Computed values

rhombohedral Al4C3 in R-3m, -0.5% uniaxial strain along [1-100] / r2SCAN / lattice constant c 24.94 angstrom / density 2.997 g/cm^3 / ⟨d_NN⟩ 1.959 angstrom / shortest center-to-vertex distance in the C coordination polyhedron 1.914 angstrom / longest C bond length in the first coordination shell 2.168 angstrom / average lateral strain 0.107 % [experiment: unstrained Al4C3 (D71, R-3m): density 2.95 g/cm³; unstrained Al4C3 (D7_1, R-3m): a = 3.32, c = 24.95 Å]